At the hybrid DFT (HSE06) level, PtMnS4 (P2/m) shows a maximum atom-resolved spin moment of 3.517 μ_B.
At the DFT (PBEsol) level, Sn3GeSi4C8 (R3m) shows a V/N of 12.6 A^3/atom.